Formula	Space group	Theory	Calculated lowest direct bandgap [eV]
BrF4K2Tl	P4/mmm, tetragonal	HSE06 hybrid DFT	1.26
antimony selenoiodide	Pnma, orthorhombic	HSE06 hybrid DFT	1.98